Calculated properties

vdW-DF3-opt2 predicts that K2SCl4I2 in I4/mmm has a mean atomic volume of 29.4 Å³/atom.